Calculated properties

At the PBE+D3(BJ) level, ordered GaTe$_{0.5}$Se$_{0.5}$ (P3m1) shows a unit-cell edge length a of 3.940 angstrom and a c-axis lattice parameter of 16.16 angstrom. According to DFT (PBEsol), a 2D sheet of Cr$_{2}$F$_{3}$Cl$_{3}$ (remark: doubtful) has an E$_{vac}$ − E$_{CBM}$ of 4.73 eV. At the PBE+D3(BJ) level, a sheet of HfTe2 (P-3m1) (1 layer) shows a formation energy of -0.68 eV/atom. According to DFT (PBE), an In atom occupying a Sn lattice site (In$_{Sn}$) in CdSnO$_{3}$ (R32) (sublattice concentration 1/6) (remark: doubtful) has a total spin magnetic moment of the cell of 1 μB. According to PBE0@PBE, a 2D sheet of alpha-PtO$_{2}$ (P$\bar{3}$m1) (number of layers: 1) has an E$_{vac}$ − E$_{CBM}$ of 4.60 eV. According to DFT (PBEsol), ordered Hf$_{0.5}$Ti$_{0.5}$O$_{2}$ (001) (P2$_{1}$) (5.0 Å slab) has a mean nearest-neighbour (NN) spacing of 1.944 angstrom, a geometric slab thickness excluding atomic radii of 4.385 angstrom and a minimum atomic pair distance r$_{min}$ of 1.898 angstrom. At the DFT-LDA level, ordered Cd$_{0.2}$Zn$_{0.8}$S (11$\bar{2}$0) (R3m) (3.8 Å slab) shows an ionization potential of 6.44 eV. According to r2SCAN meta-GGA, the (100) surface of Co2NiSi6 (I4/mmm) (5.6 Å film) has an electron work function of 4.98 eV. Experiment gives BaSnO3 (Pm-3m) a bulk modulus of 145.87 GPa (cubic, ceramic, 298 K, about 95% dense, derived from measured E and G). At the DFT (PBEsol) level, cubic BaSnO$_{3}$ (Pm$\bar{3}$m) shows a bulk elastic modulus of 150 GPa. At the PBE0@PBE level, CsCaBr$_{3}$ (10$\bar{1}$0) (P6$_{3}$/mmc) (13.4 Å slab) shows an E$_{vac}$ − E$_{CBM}$ of 0.76 eV. According to DFT (PBE), ordered Si$_{1.5}$Ge$_{0.5}$C (C2) has a formation energy of 0.24 eV/atom. According to RPBE, a (111) surface slab of Au (~7 Å thick, outermost Au replaced by Cu) has a DOS within ~0.2 eV of E$_{F}$ of 0.365 states/eV per atom. According to r2SCAN meta-GGA, a neutral vacancy on the Ti sublattice (V$_{Ti}$) (site 3 of 3) in ordered TiGe$_{0.5}$Si$_{1.5}$ (C222) (24-atom supercell, referenced to the pure elements) (remark: doubtful: it includes the strain energy of another functional's geometry) has an E$_{f}$ of 3.99 eV. According to PET-OMat-S (machine-learned potential), CoCuSn$_{2}$ (P$\bar{3}$m1) has a bulk elastic modulus of 96 GPa. At the DFT-LDA level, ordered Mg$_{0.5}$Zn$_{0.5}$O (Cm) shows a formation energy of -2.38 eV/atom. At the DFT-LDA level, Co$_{2}$ZnGe (110) (Fm$\bar{3}$m) (6.0 Å slab) shows an electron work function of 5.01 eV.